{"compound": "NaCuZnF6", "space_group": "R-3", "method": "r²SCAN", "theoretical density [g/cm³]": 4.03, "energy relative to competing phases [meV/atom]": 17, "cohesive energy (E_coh) [eV per atom]": 3.58}
{"compound": "kuznetsovite (Hg3(AsO4)Cl)", "method": "r²SCAN", "theoretical density [g/cm³]": 8.50, "energy relative to competing phases [meV/atom]": -12, "cohesive energy (E_coh) [eV per atom]": 2.75}
{"compound": "NaCuSe", "space_group": "F-43m", "method": "r²SCAN", "theoretical density [g/cm³]": 4.97, "cohesive energy (E_coh) [eV per atom]": 3.04}
{"compound": "LaMg2Ni7B2", "space_group": "R-3m", "method": "r²SCAN", "theoretical density [g/cm³]": 6.80, "energy relative to competing phases [meV/atom]": 23, "cohesive energy (E_coh) [eV per atom]": 4.68, "N(EF) [per eV per atom]": 0.48}
{"compound": "Y2Cr3O12", "space_group": "C222", "method": "r2SCAN+U", "theoretical density [g/cm³]": 3.10, "energy relative to competing phases [meV/atom]": 71}
{"compound": "NaCa4Sb3", "space_group": "I4/mcm", "method": "GGA-PBE", "theoretical density [g/cm³]": 3.70, "cohesive energy (E_coh) [eV per atom]": 2.90, "N(EF) [per eV per atom]": 0.43}
{"compound": "LiGa2O3(OH)", "space_group": "Pm", "method": "r²SCAN", "theoretical density [g/cm³]": 4.87, "cohesive energy (E_coh) [eV per atom]": 4.52}
{"compound": "Ag3SrNb3O10", "space_group": "Fmm2", "method": "GGA-PBE", "theoretical density [g/cm³]": 5.86, "energy relative to competing phases [meV/atom]": 57, "cohesive energy (E_coh) [eV per atom]": 5.65}
{"compound": "PbNbS3", "space_group": "P2", "method": "r²SCAN", "theoretical density [g/cm³]": 5.51, "energy relative to competing phases [meV/atom]": 33, "cohesive energy (E_coh) [eV per atom]": 4.59, "N(EF) [per eV per atom]": 0.35}
{"compound": "Sc2Al", "space_group": "I4/mmm", "method": "r²SCAN", "theoretical density [g/cm³]": 3.04, "energy relative to competing phases [meV/atom]": 54, "cohesive energy (E_coh) [eV per atom]": 4.20, "N(EF) [per eV per atom]": 0.54}
{"compound": "CuFeS2", "space_group": "P21/c", "method": "r²SCAN", "theoretical density [g/cm³]": 4.13, "energy relative to competing phases [meV/atom]": 30, "cohesive energy (E_coh) [eV per atom]": 4.13, "measured": "CuFeS2 (phase not stated): density 4.2 g/cm³ (tetragonal)"}
{"compound": "CaSnTe2", "space_group": "P4/mmm", "method": "GGA-PBE", "theoretical density [g/cm³]": 5.22, "energy relative to competing phases [meV/atom]": 5, "cohesive energy (E_coh) [eV per atom]": 3.44}
{"compound": "K2Ag(CN)2", "space_group": "P-1", "method": "r²SCAN", "theoretical density [g/cm³]": 1.98, "cohesive energy (E_coh) [eV per atom]": 4.29}
{"compound": "TlFePdF6", "space_group": "Pmmm", "method": "r2SCAN+U", "theoretical density [g/cm³]": 5.68, "energy relative to competing phases [meV/atom]": 46}
{"compound": "ZrPd2", "space_group": "I4/mmm", "method": "r²SCAN", "theoretical density [g/cm³]": 9.80, "energy relative to competing phases [meV/atom]": 12, "cohesive energy (E_coh) [eV per atom]": 5.42, "N(EF) [per eV per atom]": 0.58}
{"compound": "AgBiPd2O6", "space_group": "Cmmm", "method": "r2SCAN+rVV10", "theoretical density [g/cm³]": 8.30, "cohesive energy (E_coh) [eV per atom]": 3.81, "N(EF) [per eV per atom]": 0.322}